DFT results

rev-vdW-DF2//r²SCAN+rVV10 predicts that SiH3Cl adsorbed on methylated a-SiO2 representing SiOCH, with surface densities of 2.8 nm⁻² for Si-CH3 and 1.4 nm⁻² for OH (1.45 nm² periodic slab model) (remark: not checked against measurements; one patch of a glass that a learned potential made; the slab may have a lower form) has a ΔE_ads for the molecularly adsorbed state (negative = stable) of -0.42 eV.
r²SCAN+rVV10 predicts that MoOF4 adsorbed on a full inhibitor layer of butanethiol (bound by BuSH → C4H9* + S* + ½ H2; 2.7 per nm²), less one molecule per cell, on bare (110) face of tungsten (1.48 nm² periodic slab model) (remark: not checked against measurements) has a ΔE_ads for the molecularly adsorbed state (negative = stable) of -4.06 eV.
ωB97M-V//r²SCAN+rVV10 gives HfCl4 adsorbed on a full inhibitor layer of (dimethylamino)trimethylsilane (bound by SiMe3(NMe2) + H* → SiC3H9* + C2H7N; 2.0 per nm²), less one molecule per cell, on β-Si3N4(0001) with 6.0 OH and 6.0 NH per nm² (1.50 nm² cell) (remark: not checked against measurements; includes a rearrangement of the surface; the slab has a lower form) a ΔE_ads for the molecularly adsorbed state (negative = stable) of -1.93 eV.
optB88-vdW//r²SCAN+rVV10 gives bis(ethylcyclopentadienyl)ruthenium adsorbed on a full inhibitor layer of trimethoxy(propyl)silane (bound by Si(nPr)(OMe)3 → SiC5H13O2* + CH2O* + ½ H2; 2.0 per nm²) on bare Mo(110) (1.54 nm² cell) (remark: not checked against measurements) a ΔE_ads for the molecularly adsorbed state (negative = stable) of -0.98 eV.
r²SCAN+rVV10 gives tricarbonyl(trimethylenemethane)ruthenium adsorbed on a full inhibitor layer of trichloro(propyl)silane (bound by Si(nPr)Cl3 → SiC3H7Cl* + 2 Cl*; 1.3 per nm²), less one molecule per cell, on bare Ru(0001) (1.57 nm² cell) (remark: not checked against measurements) a ΔE_ads for the molecularly adsorbed state (negative = stable) of -3.81 eV.
HSE06-D3(BJ)//r²SCAN+rVV10 gives tricarbonyl(cycloheptatriene)molybdenum adsorbed on a full inhibitor layer of bis(dimethylamino)dimethylsilane (bound by SiMe2(NMe2)2 + H* → SiC4H12N* + C2H7N; 1.8 per nm²), less one molecule per cell, on a-Al2O3 with an OH site density of 7.2 sites/nm² (1.11 nm² periodic slab model) (remark: not checked against measurements; includes a rearrangement of the surface; one patch of a glass that a learned potential made; the slab has a lower form) a ΔE_ads for the molecularly adsorbed state (negative = stable) of -1.12 eV.
optB88-vdW//r²SCAN+rVV10 gives MoO2Cl2 adsorbed on a full inhibitor layer of aniline (bound by aniline → C6H6N* + ½ H2; 4.5 per nm²), less one molecule per cell, on TiN(100) (clean surface) (1.78 nm² periodic slab model) (remark: not checked against measurements) a ΔE_ads for the molecularly adsorbed state (negative = stable) of -3.73 eV.
optB88-vdW//r²SCAN+rVV10 predicts that (cyclopentadienyl)tris(dimethylamido)hafnium adsorbed on a full inhibitor layer of 3-hexyne (bound by hexyne + H* → C6H11*; 2.5 per nm²), less one molecule per cell, on a-HfO2 with an OH site density of 6.7 sites/nm² (1.19 nm² periodic slab model) (remark: not checked against measurements; one patch of a glass that a learned potential made) has a ΔE_ads for the molecularly adsorbed state (negative = stable) of -1.40 eV.